Formula & System & Theory & Te(center)–S(ligand) distance [Å] & S–Te–S angle [degrees] \\
\hline
gaseous TeS2⁻ & doublet, anion of: tellurium disulfide & ωB97X-D3(BJ) & 2.269 & 111 \\